Calculated properties

Within r²SCAN+rVV10, Ba₂ZnSnSe₅ [Cmc2₁] is found to have a NN Zn–Se separation of 2.38 Å, a NN Sn–Se separation of 2.62 Å and a NN Ba–Se separation of 3.18 Å.

Within r²SCAN+U, V₆O₁₁F [P1] is found to have a NN V–O separation of 1.73 Å and a NN V–F separation of 2.01 Å.

YbSiO₂(OH)₂ [P2₁/c] was studied in r²SCAN+rVV10, where its NN H–O separation equals 1.01 Å, its NN Si–O separation equals 1.61 Å and its NN Yb–O separation equals 2.33 Å.

C₆H₁₃HgNO₂Se [P2₁] was studied in r²SCAN+rVV10, where its NN N–H separation equals 1.03 Å, its NN H–C separation equals 1.09 Å, its NN C–O separation equals 1.26 Å, its NN C–Se separation equals 1.95 Å and its NN Hg–C separation equals 2.07 Å.

K₃Cu₂HgF₉ [C2] was studied in r²SCAN+U, where its NN Cu–F separation equals 1.89 Å, its NN Hg–F separation equals 2.22 Å and its NN K–F separation equals 2.64 Å.

KAlGeO₄ [P6₃] was studied in r²SCAN, where its NN Al–O separation equals 1.73 Å, its NN Ge–O separation equals 1.73 Å and its NN K–O separation equals 2.95 Å.

IrPd₃Zn₄ [P4/mmm] was studied in r²SCAN, where its NN Ir–Zn separation equals 2.59 Å and its NN Pd–Zn separation equals 2.61 Å.

Within r²SCAN, Mn₂VAl [Fm3̄m] is found to have a NN Mn–Al separation of 2.62 Å and a NN Mn–V separation of 2.62 Å.

La₂ZnPdO₆ [P2₁/c] was studied in r²SCAN, where its NN Pd–O separation equals 2.01 Å, its NN Zn–O separation equals 2.06 Å and its NN La–O separation equals 2.40 Å.

Within r²SCAN, Ce₂Ni₁₂P₇ [P6̄] is found to have a NN Ni–P separation of 2.13 Å and a NN Ce–P separation of 2.91 Å.

Y2CuGa3 [P3m1] was studied in r²SCAN, where its NN Cu–Ga separation equals 2.53 Å, its distance between nearest gallium atoms equals 2.59 Å, its NN Y–Cu separation equals 2.90 Å and its NN Y–Ga separation equals 2.96 Å.

Within r²SCAN, Ti₄₅Se₁₆ [C2/m] is found to have a NN Ti–Se separation of 2.53 Å and a distance between nearest titanium atoms of 2.66 Å.

Within r²SCAN, GdNiCuSi₂ [I4̄m2] is found to have a NN Cu–Si separation of 2.33 Å, a NN Ni–Si separation of 2.33 Å and a NN Gd–Si separation of 3.06 Å.

Within r²SCAN, MnCo₂Ru [P4/mmm] is found to have a distance between nearest cobalt atoms of 2.56 Å and a NN Mn–Ru separation of 2.56 Å.

Sc₃Ru₂Cu [Cmmm] was studied in r²SCAN, where its NN Sc–Ru separation equals 2.74 Å and its NN Sc–Cu separation equals 2.78 Å.

Within r²SCAN, AgPbF₄ [I4/mcm] is found to have a NN Ag–F separation of 2.10 Å and a NN Pb–F separation of 2.53 Å.

Ca₃Cu₂Si₄ [C2/m] was studied in r²SCAN, where its NN Cu–Si separation equals 2.29 Å and its NN Ca–Si separation equals 3.14 Å.

CaAu6Ga [P4/mmm] was studied in r²SCAN, where its distance between nearest gold atoms equals 2.64 Å, its NN Au–Ga separation equals 2.66 Å and its NN Ca–Au separation equals 3.10 Å.

C₁₀H₉BrN₂O₃ [P1̄] was studied in r²SCAN+rVV10, where its NN H–O separation equals 1.02 Å, its NN H–N separation equals 1.03 Å, its NN C–H separation equals 1.08 Å, its NN C–O separation equals 1.23 Å, its distance between nearest nitrogen atoms equals 1.29 Å and its NN C–N separation equals 1.32 Å.

ScNiRuZn [F4̄3m] was studied in r²SCAN, where its NN Ni–Zn separation equals 2.64 Å, its NN Sc–Ni separation equals 2.64 Å and its NN Sc–Ru separation equals 2.64 Å.

C₅H₁₂ClN [P2₁/c] was studied in r²SCAN+rVV10, where its NN H–N separation equals 1.03 Å, its NN C–H separation equals 1.09 Å, its distance between nearest carbon atoms equals 1.34 Å and its NN H–Cl separation equals 2.15 Å.

Within r²SCAN, BaMg₂AuSi [I4mm] is found to have a NN Au–Si separation of 2.60 Å, a NN Mg–Si separation of 2.78 Å and a NN Ba–Si separation of 3.47 Å.

C16H20N2O6 [P-1] was studied in r²SCAN+rVV10, where its NN H–O separation equals 1.02 Å, its NN C–H separation equals 1.08 Å, its NN C–O separation equals 1.22 Å, its NN O–N separation equals 1.32 Å and its distance between nearest carbon atoms equals 1.37 Å.

Within r²SCAN, IrCu3 [R-3m] is found to have a distance between nearest copper atoms of 2.51 Å and a distance between nearest iridium atoms of 2.62 Å.